Calculated properties

wurtzite aluminum nitride, H–vacancy complex (H<sub>i</sub>–V<sub>N</sub>) by hybrid DFT (HSE06) -> complex binding energy (> 0 is attractive) for E<sub>F</sub> at the CBM 0.23 eV, complex binding energy (> 0 is attractive) for neutral pair from neutral constituents 3.30 eV
zinc-blende ZnS, Li-on-Zn substitution (Li<sub>Zn</sub>) by hybrid DFT (HSE06) (remark: further charges may be stable) -> E(+/−) - E<sub>VBM</sub> 0.21 eV, E<sub>CBM</sub> - E(+/−) 3.16 eV